Computed values

Calculations on SrCuBi in P-6m2, #187 with hybrid DFT (HSE06) yield a density of states within about 0.2 eV of the Fermi level of 0.133 states/eV per atom.
With DFT (r2SCAN), we obtain for the (010) surface of Co3NiCu3 in Imm2 (7.0 Å film) a density of states within about 0.2 eV of the Fermi level of 0.681 states/eV per atom, a spin polarisation near the Fermi level of -56.11 % and a largest spin moment on one atom of 2.100 μB.
Calculations on Ag6Al in C2/m, #12 with hybrid DFT (HSE06) yield a density of states within about 0.2 eV of the Fermi level of 0.241 states/eV per atom.
With HISS, we obtain for the Zr5FePt2 (1 0 0) surface in Pbam, #55 (t_film = 10.7 Å) a density of states within about 0.2 eV of the Fermi level of 0.500 states/eV per atom.
With r2SCAN+SOC, we obtain for the CuInSn2 (1 1 0) surface in P4/mmm, #123 (t_film = 9.1 Å) (remark: doubtful) a density of states within about 0.2 eV of the Fermi level of 0.388 states/eV per atom.
With TASK, we obtain for a film, in (0001) orientation, of IrZn2Ge (slab thickness of about 8 Å, surface indexed in the ordered cell) a density of states within about 0.2 eV of the Fermi level of 0.194 states/eV per atom.
Calculations on the Y4Ag2ZnAl (10-10) surface in R-3m, #166 (t_film = 4.4 Å) with HISS yield a density of states within about 0.2 eV of the Fermi level of 0.739 states/eV per atom.
Calculations on the Mg2Y3Sc (1 0 1) surface in P4/mmm, #123 (t_film = 13.9 Å) with DFT (r2SCAN) yield a density of states within about 0.2 eV of the Fermi level of 1.431 states/eV per atom.